DFT results

| Compound | Space group | Case | Functional | Remark | Result |
|---|---|---|---|---|---|
| orthorhombic ZrTiMo$_2$Ge$_2$ (zirconium titanium molybdenum germanide) | Pmn2$_1$ | - | DFT (LDA) | - | calculated E$_{gap}$ 0.00 eV |
| orthorhombic CdHg$_4$Se$_3$Te$_2$ | Imm2 | (100) surface, film thickness 8.9 Å | BLYP | - | IP 4.94 eV |
| monoclinic W$_3$Al$_8$ intermetallic | C2/m | (100) surface, film thickness 13.4 Å | r2SCAN+SOC | - | near-Fermi-level density of states (DOS, window half-width ≈ 0.2 eV) 0.439 states/eV per atom |
| orthorhombic La$_3$PAs$_2$ | Immm | (001) surface, film thickness 6.4 Å | DFT (LDA) | doubtful: it includes the strain energy of another functional's geometry | surface formation energy 1.34 J/m2 |